Simulation summary

Sn2ZnO5 [Cmcm]; revTPSS; electron effective mass m* 0.20 mₑ
ordered Mg0.5Hg0.5Se0.5Te0.5 [Pmm2], on the lattice of MgMnSeTe; DFT-r2SCAN; electron effective mass m* 0.11 mₑ
ordered Mg0.5Zn0.5O [Cm], -3% biaxial strain in the (001) plane, other dimensions held; DFT-PBEsol; electron effective mass m* 0.27 mₑ
rock-salt CaSe [Fm-3m], -0.75% uniaxial strain along [110]; DFT-PBEsol (remark: doubtful); electron effective mass m* 0.37 mₑ
InYN2 [I41/amd]; LAK; electron effective mass m* 0.21 mₑ
PbCs2O3 [Cmc21], at 2 GPa; TPSS; electron effective mass m* 0.49 mₑ
Ge3N4 [I-43d], -1.5% biaxial strain in the (111) plane; DFT-PBEsol; electron effective mass m* 0.23 mₑ
TiSnPb2O6 [R3m]; DFT-r2SCAN; electron effective mass m* 1.02 mₑ
Lu2Y2La2O9 [P3m1], +2.4% uniaxial strain along [0001]; DFT-r2SCAN; electron effective mass m* 1.90 mₑ
MgCdAl4O8 [F-43m]; DFT-PBE; electron effective mass m* 0.33 mₑ
Bi2S3, sheet; SCAN; electron effective mass m* 0.25 mₑ
BaTiO2S [Pm], -2.4% uniaxial strain along [010]; DFT-r2SCAN (remark: doubtful); electron effective mass m* 1.24 mₑ